[LDA] Pb2BiTaO6 (I4/m): mean atomic volume = 14 Å³/atom
[PBE] PbSe, sheet: E_vac − E_CBM = 3.1 eV
[RPBE] Fe2Co3Pt3 (P4mm), uniaxial [100] strain of +1%: density of states within about 0.2 eV of the Fermi energy = 0.778 states/eV per atom, spin polarization near E_F = -47.10 %, maximum site-projected spin moment = 2.949 μB
[PET-OMat-S (machine-learned potential)] Hf2Zr5CN6 (Cm): incompressibility = 236 GPa